Calculated properties

[DFT-HSE06] Al2SiSe (#122): calculated E_gap = 1.8 eV
[HSEsol] Nb5Te4 (#87): electronic density of states near the Fermi level (within about 0.2 eV) = 0.442 states/eV per atom
[DFT-r2SCAN] Ga3InPAs3 (#156): cell length a = 4.032 Å, lattice constant c = 13.35 Å
[OFR2] TaBiO4 (#2), Fe_{Ta} (site 2 of 2), 25% Fe substitution (remark: doubtful: the moment doesn't fit the electron count, so bands are partly filled on this k-mesh): total spin moment per cell = 2.043 μB, largest single-site spin moment (m_max) = 1.978 μB
[r2SCAN+D3(BJ)] Sc5Ge2Te2 (#64): electronic density of states near the Fermi level (within about 0.4 eV) = 0.772 states/eV per atom
[DFT-PBEsol] Ga3Co2RhZr3, (10-10)-oriented film, around 12 Å in thickness, indices relative to the ordered structure's axes, outermost Co exchanged for Mn (remark: doubtful): largest single-site spin moment (m_max) = 0.277 μB
[N12] (010)-oriented SnAu3Mg2Sr3 surface (#38), thickness t = 20.2 Å: calculated E_gap = 0.0 eV
[HSE12s] Ca2GdYLi4Pb4 (C2/m) (remark: doubtful: it includes the strain energy of another functional's geometry): excess enthalpy over a mechanical mixture of P-3m1 CaYLi2Pb2 and P-3m1 CaGdLi2Pb2 = -0.048 meV per atom
[DFT-PBEsol] La3BiTe2 (C2/m): average volume per atom = 34 A^3/atom
[rMS-RPBEl] (010)-oriented NiPt5 surface (#65), thickness t = 17.4 Å (remark: doubtful: it includes the strain energy of another functional's geometry): specific surface energy = 1.9 J m-2
[DFT-PBEsol] (100)-oriented In2Pd5Ge surface (#55), thickness t = 11.2 Å: electronic density of states near the Fermi level (within about 0.2 eV) = 0.367 states/eV per atom
[DFT (LDA)] (001)-oriented CuRb2Cl2Br2 surface (#64), thickness t = 3.6 Å: largest single-site spin moment (m_max) = 0.424 μB
[DFT-r2SCAN] Pd5AuIn6 (P2/m), (001) surface, 20.9 Å film (remark: doubtful: it includes the strain energy of another functional's geometry): specific surface energy = 0.7 J m-2
[DFT (LDA)] Ir3HfB4 (#176), neutral B_{Ir}, simulation box of 32 atoms: electronic density of states near the Fermi level (within about 0.4 eV) = 0.238 states/eV per atom
[DFT-PBEsol] ZrHfCN (#156): single-crystal elastic constant C33 = 526.2 GPa, single-crystal elastic constant C44 = 120.7 GPa, Hill-averaged Poisson ratio = 0.248, aggregate compressional wave velocity V_P = 6.647 km s⁻¹, v_t (polycrystal) = 3.847 km s⁻¹, θ_D from the mean sound velocity = 554.4 K
[DFT-r2SCAN] (11-20)-oriented InVTiC surface (#186), thickness t = 7.6 Å: specific surface energy = 2.2 J m-2